Computed values

fluorine substituting for oxygen in amorphous indium gallium zinc oxide (In:Ga:Zn = 1:1:4) (O site, d(O–Zn) = 1.97, 1.97 Å and d(O–In) = 2.08, 2.48 Å in the pristine structure) was studied in HSE06 (relaxed in HSE06) (remark: a learned potential made the glass; not checked against measurements; one site in one model), where its Fermi level, counted upwards from the conduction band minimum, at which the ion takes two electrons and parts into a neutral O vacancy and a distant ion (charge +1) equals 0.43 eV.
Within HSE06 on r²SCAN geometries, an O atom (bonded to 2 Ga and 1 Zn; 2.95 Å from the defect) at interstitial H (charge -1; as H on metal; nearest metals Zn at 1.5 Å, Zn at 2.0 Å, Zn at 2.7 Å, Zn at 2.8 Å and Zn at 3.0 Å) in amorphous Ga-Zn oxide (Ga:Zn = 1:5) (remark: such values missed their lab check; a learned potential made the glass; usually not the lowest form at this charge) is found to have a C_Q(¹⁷O) of 5.37 MHz.
Within HSE06 hybrid DFT, the Al$_\text{La}$–Va$_\text{O}$ center in hexagonal La$_2$O$_3$ (space group P-3m1) (charge +1, spin 1/2, on the O site with 6 La at a mean 2.73 Å, about Cs symmetry, nucleus: La with 7 O at 2.35 to 2.77 Å, 3.82 Å from the atom with the most spin, mean of 2 alike) (remark: the isotropic part lacks core polarization) is found to have an isotropic hyperfine constant a$_{iso}$ of ¹³⁹La of 14.3 MHz and a ¹³⁹La dipolar hyperfine term A$_{dip}$ (A∥ = A$_{iso}$ + 2A_dip) of 0.20 MHz.
Within rev-vdW-DF2, the reaction Al(N(CH3)2)2(Me-amd)* → Al(N(CH3)2)(Me-amd)* + N(CH3)2* on Al/Cu-terminated η2-CuAl(001) (axes b < c < a) (Me-amd: N,N'-dimethylacetamidinate) (remark: this method missed its lab check; the barrier may be too low, as DFT didn't follow the whole path) is found to have an energy barrier for the surface reaction from the adsorbed initial state of 0.90 eV and a transition-state energy referenced to the vapor-phase reactant of -2.15 eV.
gas-phase ligand exchange between Ga(C$_2$H$_5$)$_3$ and Ga(CH$_3$)$_3$ to form Ga(C$_2$H$_5$)$_2$(CH$_3$) and Ga(C$_2$H$_5$)(CH$_3$)$_2$ was studied in PBE0-D3(BJ)//ωB97X-D3(BJ) (remark: not checked against measurements), where its ΔH$_r$(T = 298 K) equals -0.5 kJ/mol.
The removal of one surface atom as Au(g) on initially unpassivated gold (100) surface with fluorine adsorbed to an areal density of 5.9 atoms/nm² (1.34 nm² surface cell) was studied in RPBE//r²SCAN+rVV10 (remark: not checked against measurements; an upper bound), where its minimum removal energy over the sites sampled, any ligands coming from the surface equals 2.50 eV.
The band of the antisymmetric C-H stretch of CH3 bonded to Ga (2 modes per cell) at the reacting site before the step AlMe2* → AlMe* + Me* (earlier: AlMe3 monomer dissociates at its bond to Me) on amorphous InGaZnO$_4$ with no adsorbates (cell area 1.2 nm²) was studied in DFT (PBEsol) (remark: not checked against measurements; one small patch, and a learned potential made the glass), where its IR intensity per cell with the field normal to the surface equals 0.1 km/mol.
Vacancy-trapped boron in Fe (space group Im-3m) (ferromagnetically ordered) was studied in PBEsol on rescaled RPBE geometries (remark: not checked against measurements), where its common logarithm of the vacancy content per matrix atom that puts half of the B in B–vacancy complexes at 100 °C equals -40.2, its common logarithm of the vacancy content per matrix atom that puts half of the B in B–vacancy complexes at 400 °C equals -22.7 and its common logarithm of the vacancy content per matrix atom that puts half of the B in B–vacancy complexes at 800 °C equals -14.7.
Within PBE0-D3(BJ)/SMD//B3LYP-D4, Si-Si bond cleavage by aqueous OH⁻ at SiH$_2$-SiH$_2$ in the SiH$_2$(SiH$_2$)$_4$ ring cluster model of amorphous silicon (explicit solvation by 3 further H2O, 1 mol dm⁻³ etchant, by an associative mechanism) (remark: this method missed its lab check) is found to have a G$_{rel}$ of the product complex (25 °C, reference: infinitely separated reactants) of -63.4 kJ/mol.
Ti on Si's site next to a vacancy of N in β-Si3N4 (space group P63/m) (on the N site with 3 Si neighbours at a mean 1.74 Å, net spin 1 μB at charge -2 and 2 μB at charge -3) was studied in HSE06 hybrid DFT (remark: the spin is unsure; such values missed their lab check), where its structural relaxation energy of the q = -2 state from the atomic positions of the q = -3 state equals 0.68 eV, its Huang–Rhys S of the final charge state -2 after a vertical transition at the geometry of charge state -3 equals 11, its effective phonon frequency ħΩ for charge state -2 in the -2/-3 configuration coordinate diagram equals 50 meV, its structural relaxation energy of the q = -3 state from the atomic positions of the q = -2 state equals 0.63 eV, its Huang–Rhys S of the final charge state -3 after a vertical transition at the geometry of charge state -2 equals 10 and its effective phonon frequency ħΩ for charge state -3 in the -2/-3 configuration coordinate diagram equals 49 meV.
Within harmonic transition-state theory on optB88-vdW//rev-vdW-DF2, the dissociation of adsorbed H$_2$O into adsorbed OH and H on PF$_3$-precovered Rh(111) (3.0 PF$_3$ per nm²) (surface cell area 1.01 nm²) (remark: the same calculation in rev-vdW-DF2 missed its lab check on clean surfaces' barriers) is found to have a decadic logarithm of the forward rate coefficient in s⁻¹ at 200 °C of 3.2, a decadic logarithm of the forward rate coefficient in s⁻¹ at 300 °C of 4.8, a decadic logarithm of the forward rate coefficient in s⁻¹ at 400 °C of 5.9, a log10 of the backward rate constant in site⁻¹ s⁻¹ at 300 °C and unit coverages of 5.4 and a log10 of the unblocked reaction probability per gas-surface encounter at 300 °C (no blocking by the layer) of -5.6.
the N-for-O substitution in amorphous In-Zn oxide with 1 In to every 2 Zn (O site coordinated by two Zn (2.00, 2.09 Å) and two In (2.08, 2.09 Å) in the pristine host) was studied in HSE06 (relaxed in HSE06) (remark: a learned potential made the glass; not checked against measurements, and a related check on crystals missed; one site in one model; may include the glass's own relaxation; includes a lasting rearrangement of the glass; a lower form of another sort isn't counted), where its U_eff equals -0.95 eV.
The mean spectrum of 8 random O atoms in amorphous InGaZnO_x (In/Ga/Zn molar ratio 1/3/2) (defect-free quenched configuration #6, spectral broadening 1 eV, measured ZnO peak used as the energy calibration standard) was studied in r²SCAN with half a core hole (remark: such values missed their lab check; a learned potential made the glass), where its onset energy of the oxygen K-edge NEXAFS spectrum at the 0.25 Mb level equals 532.44 eV, its normalized first moment of the O K-edge XAS spectrum over 528–548 eV equals 539.12 eV and its O K-edge NEXAFS peak energy (sole peak) equals 535.5 eV.
Within r²SCAN molecular dynamics, the recoil ejection of Cl from the surface of initially bare TiN(111), ending in Ti, then modified (N replaced by 3 Cl: 3.2 per nm²) (kick along the outward normal to the Cl atom, which has 3 Cl-Ti bonds to the surface and is outermost, 0.93 nm² cell at 0 K) (remark: not checked against measurements) is found to have an estimated residual outward kinetic energy of Cl after escape, for a recoil energy of 5.047 eV of 0.21 eV and an estimated residual outward kinetic energy of Cl after escape, for a recoil energy of 6.866 eV of 2.04 eV.
N_O in the TiN(001)–m-HfO$_2$(010)–TiN(001) capacitor stack with 3.7 surplus O per nm² (site in the monoclinic-phase HfO$_2$ film with 3 Hf bonds, 7.3 Å from the electrode's outermost plane at interface 1, 9.4×10¹³ cm⁻²) was studied in r2SCAN meta-GGA (remark: one site in one model), where its charge state at the electrode Fermi level equals -1 e, its defect-to-electrode electron transfer (Bader charge analysis) equals -0.43, its Bader charge of the N atom equals -1.68 e and its distance from the N atom to its nearest bonded neighbour, Hf equals 1.980 Å.
Within r2SCAN meta-GGA, vacancy-trapped sulfur in Ta (space group P4$_2$/mnm) (energetically most favorable Ta site, S adjacent to 8 Ta) is found to have a QTAIM atomic charge q(S) of -1.40 e and a Bader atomic volume of sulfur of 18.4 Å^3.